Calculated properties

SrHfO₃ crystallized in a perovskite lattice, (110) film, +2% biaxial epitaxial strain, Pnma
functional: r²SCAN+rVV10
remark: not checked against measurements
average bond length dav of Sr: 2.715 Å
smallest nearest-neighbor distance around Sr: 2.545 Å
Sr effective coordination number: 8.4
maximum Sr displacement from the ideal position: 0.19 Å
average bond length dav of Hf: 2.092 Å
smallest nearest-neighbor distance around Hf: 2.080 Å